{"formula": "alpha-Si3N4", "case": "+2.25% shear strain between [0001] and [11-20]", "xc": "PET-OMat-S+D3(BJ) (machine-learned potential)", "E_strain [meV atom⁻¹]": 2.091, "shear stress [GPa]": 2.816}
{"formula": "Sn2SSe3", "sg": "P-3m1", "xc": "r2SCAN+rVV10", "formation energy per atom [eV per atom]": -0.48}
{"formula": "BaPt2In", "sg": "R-3m", "xc": "HSE06", "remark": "without LO-TO splitting", "highest Γ-point phonon frequency [cm-1]": 181}
{"formula": "MgCN2", "sg": "R-3m, No. 166", "xc": "G0W0+BSE", "electron–hole binding energy of the lowest direct excitonic state [eV]": 1.432, "refractive index at 589 nm including excitonic effects": 1.819}
{"formula": "Ca3Al2O6", "sg": "I4/mmm, No. 139", "xc": "vdW-DF2", "compression modulus [GPa]": 132}
{"formula": "ordered In0.75Al0.25P0.25As0.75", "sg": "Pmm2, No. 25", "case": "at 2 GPa", "xc": "HSE06", "lowest zone-center optical phonon frequency (negative if imaginary) [cm-1]": 48.76}
{"formula": "In2Si2S3O3", "sg": "P1", "case": "-1% uniaxial strain along [001]", "xc": "PBEsol", "lowest zone-center optical phonon frequency (negative if imaginary) [cm-1]": 58.25}
{"formula": "Li3NbS3Te", "sg": "R3m, No. 160", "case": "-1% biaxial strain in the (0001) plane", "xc": "r2SCAN", "remark": "without LO-TO splitting", "highest Γ-point phonon frequency [cm-1]": 478}
{"formula": "Ba3S2Se", "sg": "P-3m1, No. 164", "case": "on the lattice of Pb3S2Se", "xc": "B3LYP", "theoretical energy gap [eV]": 3.00}
{"formula": "RuCu8", "sg": "I4/mmm", "xc": "PBEsol", "mean density of states in a window of roughly ±0.2 eV centred on EF [states/eV per atom]": 0.692}
{"formula": "thortveitite-type Sc2Ge2O7", "sg": "C2/m", "case": "+1.5% biaxial strain in the (100) plane, other dimensions held", "xc": "r2SCAN", "remark": "without LO-TO splitting", "highest Γ-point phonon frequency [cm-1]": 1010}
{"formula": "Ir2CoNi", "sg": "C2/m, No. 12", "case": "+1.5% uniaxial strain along [100]", "xc": "BLYP", "magnetic moment [μB per atom]": 0.65}
{"formula": "ordered Ca2PCl0.5Br0.5", "sg": "P2/m, No. 10", "case": "on the lattice of Sr4P2ClBr", "xc": "HSE06", "theoretical lowest direct bandgap [eV]": 2.456}
{"formula": "MgYSiGe2", "sg": "P3m1, No. 156", "xc": "MACE-MPA-0 (machine-learned potential)", "formation energy per atom [eV per atom]": -0.26}
{"formula": "NiAlGe", "sg": "F-43m, No. 216", "case": "at 8 GPa", "xc": "r2SCAN", "mean density of states in a window of roughly ±0.2 eV centred on EF [states/eV per atom]": 0.315, "average band velocity magnitude at EF [10⁵ m/s]": 9.441}
{"formula": "Ti4AlO2S", "sg": "P-6m2, No. 187", "xc": "r2SCAN", "bulk resistivity at room temperature [μΩ-cm]": 116.9}